First-principles data

InLa3N2(20-21) (P6_3/mmc) by r2SCAN (remark: perhaps lowered by a distortion) → surface energy 0.78 J/m2
TiF4 (P1), (100) surface by r2SCAN+U+rVV10 → surface energy 0.28 J/m2
CaHf2MgO6(0001) (R-3) by r2SCAN → surface energy 0.86 J/m2
Ba2H4Pt(110) (Pnma) by r2SCAN+rVV10 → surface energy 0.66 J/m2